Calculated properties

Crystal, Space group, Functional, Formation energy [eV per atom]
Cs2AgAcI6, "P-3m1, trigonal", r2SCAN+rVV10, -1.49
Sc3Mg3In2, "Pmmm, orthorhombic", DFT (r2SCAN), -0.31
Sr4Ni3O9, "P321, trigonal", r2SCAN+U, -2.10
CaScIn2, "P4/mmm, tetragonal", DFT (r2SCAN), -0.54
Cu3Au-type PaIr3, -, DFT (r2SCAN), -0.89
TiPtZn, "P-3m1, trigonal", DFT (r2SCAN), -0.78
PuOF2, C2/c, r2SCAN+U, -3.69
La4IrSn8, Pmm2, DFT (r2SCAN), -0.71
C16H19NO2S, "P-1, triclinic", r2SCAN+rVV10, -0.16
PdPtCuAg, "R3m, rhombohedral", DFT (r2SCAN), -0.09
PdRh2Se4, "Fd-3m, cubic", DFT (r2SCAN), -0.47
CaYIn4O8, "R3m, rhombohedral", DFT (r2SCAN), -2.28
Fe2InI6Cl2, "P1, triclinic", r2SCAN+U+rVV10, -0.50
ZrMn2GeC, Cmcm, DFT (r2SCAN), -0.38
Mo2Cr, P-3m1, DFT (r2SCAN), 0.11
ScRu3B4, Cmcm, DFT (r2SCAN), -0.55
Tl3Mn2CrTe6, C2/m, r2SCAN+rVV10, -0.43
Cu2CoF6, "C2/m, monoclinic", r2SCAN+U, -1.97
Ag2HPO4, "P3112, trigonal", DFT (r2SCAN), -1.36
Sr4CuRu3O12, "I4/mmm, tetragonal", r2SCAN+U, -2.06
NaPb2ICl4, "C2/m, monoclinic", r2SCAN+rVV10, -1.47
Li4MgMnO6, C2, r2SCAN+U, -2.01
BaSnAs2, I4/mcm, r2SCAN+rVV10, -0.80
Hf6PtIn2, "P-62m, hexagonal", DFT (r2SCAN), -0.43
CoIrAsO6, "P-31c, trigonal", r2SCAN+U, -1.19
C20H40CuN6O8, "P-1, triclinic", r2SCAN+rVV10, -0.38
ZrTiInN, "P-3m1, trigonal", DFT (r2SCAN), -1.19
Ta2CrB2, P4/mbm, DFT (r2SCAN), -0.73
Cu2C2N3H2Br2, C2/c, DFT (r2SCAN), -0.11
La4SiTe2S, "P2/m, monoclinic", r2SCAN+rVV10, -1.79
HfTiIr2, "Cmcm, orthorhombic", DFT (r2SCAN), -0.93
ScMgAuSn, "Pmmm, orthorhombic", DFT (r2SCAN), -0.59